Simulation summary

According to r2SCAN + Landauer transport, the Sc impurity in the Σ19 (116)[1-10] symmetric tilt boundary of bcc molybdenum (interstitial, 1.63 solute atoms per nm²) (remark: this method missed its lab check on pure metals' clean boundaries; may not be converged) has a specific resistance added to the clean boundary's of 0.052 fΩ m², a specific resistance of 0.903 fΩ m², a mean electron reflection probability of 52.7 % and a Landauer conductance per area of 0.5835 ×10¹⁵ S/m².
According to PBEsol + Landauer transport, W at the symmetric Σ9 (221)[1-10] tilt GB in Ir (fcc) (substituting for Ir, 1.13 solute atoms per nm²) (remark: the same calculation in r2SCAN missed its lab check on pure metals' clean boundaries; may not be converged) has a specific resistance added to the clean boundary's of 0.050 fΩ m², a specific resistance of 0.660 fΩ m², a mean electron reflection probability of 56.6 % and a Landauer conductance per area of 0.8573 ×10¹⁵ S/m².
According to LAK + Landauer transport, Mg solute at the fcc Rh Σ3 (111)[1-10] STGB (coherent twin) (substituting for Rh, 3.2 solute atoms per nm²) (remark: the same calculation in r2SCAN missed its lab check on pure metals' clean boundaries; may not be converged) has a specific resistance added to the clean boundary's of 0.223 fΩ m², a specific resistance of 0.290 fΩ m², a mean electron reflection probability of 39.3 % and a Landauer conductance per area of 1.356 ×10¹⁵ S/m².
According to LDA + Landauer transport, Mn impurity at the Σ19 (331)/[1-10] symmetric tilt boundary of fcc Cu (substituting for Cu, 0.9 solute atoms per nm²) (remark: the same calculation in r2SCAN missed its lab check on pure metals' clean boundaries; the functionals differ widely on the added resistance; what a magnetic solute adds depends strongly on the functional; may not be converged) has a specific resistance added to the clean boundary's of 0.041 fΩ m², a specific resistance of 0.287 fΩ m², a mean electron reflection probability of 25.0 % and a Landauer conductance per area of 0.8694 ×10¹⁵ S/m².